We ran r2SCAN on Cu$_5$Ru$_4$Co$_3$ [P3m1] and found that its stiffness matrix element C13 is 112.5 GPa, its stiffness matrix element C33 is 344.1 GPa, its stiffness matrix element C44 is 70.32 GPa, its largest local spin magnetic moment μ$_{spin}$ is 1.966 Bohr magnetons, its polycrystalline Poisson's ratio ν (Hill average) is 0.299 and its v$_L$ (polycrystal) is 5.766 km/s.